DFT results

Q: What does PBE0-D3(BJ)/SMD//B3LYP-D4 with 12 explicit outer waters give for the reaction of [As(OH)3] with C2H2O4 in water to give [As(C2O4)(OH)(H2O)] and H2O (ligand, in any protonation state: oxalate) (remark: not checked against measurements, and ωB97M-V/SMD's mean absolute error on binding constants is 1.8 log units; a structure keeps a stray imaginary mode)?
A: The base-10 logarithm of the equilibrium constant at 25 °C is -4.5.

Task: estimate the PBE0-D3(BJ)/SMD//B3LYP-D4 with 12 explicit outer waters result for the reaction [HfF4(OH)2]²⁻ + HF ⇌ [HfF5(OH)]²⁻ + H2O in aqueous solution (remark: not checked against measurements, and ωB97M-V/SMD's mean absolute error on binding constants is 1.8 log units).
Answer: base-10 logarithm of the equilibrium constant at 25 °C 6.6

Q: What does r2SCAN-D4/SMD//B3LYP-D4 with no outer waters give for the aqueous equilibrium [Sb(OH)4]⁻ + C4H6O6 ⇌ [Sb(C4H3O6)(OH)]⁻ + 3 H2O (ligand, in any protonation state: L-tartrate) (remark: not checked against measurements, and ωB97M-V/SMD's mean absolute error on binding constants is 8.1 log units)?
A: The base-10 logarithm of the equilibrium constant at 25 °C is 14.9.

Q: What does ωB97M-V/SMD//B3LYP-D4 with no outer waters give for 1:1 complex formation in water (MoO2(OH)2(H2O) + C6H6O ⇄ MoO2(C6H5O)(OH)(H2O)2) (ligand, in any protonation state: phenolate) (remark: not checked against measurements, and ωB97M-V/SMD's mean absolute error on binding constants is 8.1 log units)?
A: The base-10 logarithm of the equilibrium constant at 25 °C is -3.1 and the standard molar Gibbs energy of reaction at 25 °C is 17.9 kJ/mol.

Q: What does ωB97M-V/SMD//B3LYP-D4 with 12 explicit outer waters plus a DLPNO-CCSD(T) correction found without them give for the aqueous equilibrium [AsO2(HO2)2]⁻ + H2O2 + H2O ⇌ [As(HO2)3(OH)3]⁻ (ligand, in any protonation state: peroxide) (remark: not checked against measurements, and ωB97M-V/SMD's mean absolute error on binding constants is 1.8 log units)?
A: The base-10 logarithm of the equilibrium constant at 25 °C is -6.9.

Task: estimate the ωB97M-V/SMD//B3LYP-D4 with no outer waters and a literature proton hydration energy result for the aqueous-phase conversion of [CrO2(OH)2] to [CrO2Cl(OH)] with uptake of Cl⁻ and H⁺ and release of H2O (remark: not checked against measurements, and ωB97M-V/SMD's mean absolute error on binding constants is 8.1 log units).
Answer: base-10 logarithm of the equilibrium constant at 25 °C 1.7 and standard molar Gibbs energy of reaction at 25 °C -9.9 kJ/mol

Task: estimate the ωB97M-V/SMD//B3LYP-D4 with 12 explicit outer waters plus a DLPNO-CCSD(T) correction found without them result for the reaction of [VO(OH)3] with HF in water to give [VOF(OH)2] and H2O (remark: not checked against measurements, and ωB97M-V/SMD's mean absolute error on binding constants is 1.8 log units; a large T1 diagnostic; a species often fell apart among outer waters).
Answer: base-10 logarithm of the equilibrium constant at 25 °C 2.6

Q: What does PBE0-D3(BJ)/SMD//B3LYP-D4 with no outer waters give for the aqueous equilibrium [WO4]²⁻ + C2H5NO2 ⇌ [WO3(C2H4NO2)(OH)]²⁻ (ligand, in any protonation state: glycinate) (remark: not checked against measurements, and ωB97M-V/SMD's mean absolute error on binding constants is 8.1 log units)?
A: The base-10 logarithm of the equilibrium constant at 25 °C is -2.2.

Q: What does ωB97M-V/SMD//B3LYP-D4 with 12 explicit outer waters plus a DLPNO-CCSD(T) correction found without them give for 1:1 complex formation in water (Ge(OH)4 + H2O2 ⇄ Ge(HO2)(OH)3(H2O)) (ligand, in any protonation state: peroxide) (remark: not checked against measurements, and ωB97M-V/SMD's mean absolute error on binding constants is 1.8 log units)?
A: The base-10 logarithm of the equilibrium constant at 25 °C is -2.8.

Task: estimate the ωB97M-V/C-PCM//B3LYP-D4 with no outer waters and a literature proton hydration energy result for the aqueous equilibrium [Hf(OH)4(H2O)2] + Br⁻ + H⁺ ⇌ [HfBr(OH)3(H2O)2] + H2O (remark: not checked against measurements, and ωB97M-V/SMD's mean absolute error on binding constants is 8.1 log units).
Answer: base-10 logarithm of the equilibrium constant at 25 °C 2.7

Q: What does r2SCAN-D4/SMD//B3LYP-D4 with no outer waters and a literature proton hydration energy give for the aqueous equilibrium [SbCl(OH)3]⁻ + Cl⁻ + H⁺ ⇌ [SbCl2(OH)2]⁻ + H2O (remark: not checked against measurements, and ωB97M-V/SMD's mean absolute error on binding constants is 8.1 log units)?
A: The base-10 logarithm of the equilibrium constant at 25 °C is 11.5.

Q: What does LC-ωPBE-D3(BJ)/SMD//B3LYP-D4 with no outer waters give for the aqueous equilibrium [Si(C2H4NO2)(OH)4]⁻ + C2H5NO2 ⇌ [Si(C2H4NO2)2(OH)3]⁻ + H2O (ligand, in any protonation state: glycinate) (remark: not checked against measurements, and ωB97M-V/SMD's mean absolute error on binding constants is 8.1 log units)?
A: The base-10 logarithm of the equilibrium constant at 25 °C is -3.7.